Simulation summary

compound & system & method & remark & core-level C 1s binding-energy shift (relative to C bonded to 3 H and C in gaseous iPrOH, after adding the adsorbate-free surface's work function) [eV] \\
\hline
bare (111)-oriented rhodium surface & C atom (bonded to 3 H and C; one of 2 alike) of intact adsorbed iPrOH, surface coverage 1.01 nm⁻² & RPBE ΔSCF on r2SCAN+rVV10 geometries & not checked against measurements & -1.00 \\